DFT results

vdW-DF-C09 predicts that rhombohedral Li2SbPO6 (space group R-3, No. 148) has a lowest optical-branch frequency at the BZ center (negative for an imaginary mode) of 107.9 cm^-1.
PBE predicts that orthorhombic AlGa2AsSb2 (space group Imm2, No. 44) has a lowest optical-branch frequency at the BZ center (negative for an imaginary mode) of 52.51 cm^-1.